Simulation summary

Fe4 Ge3 Nb4 Si4 [I4/mmm] / r²SCAN / density 7.46 g/cm³ / cohesive energy 5.38 eV/atom / states at Fermi level 0.495 per eV per atom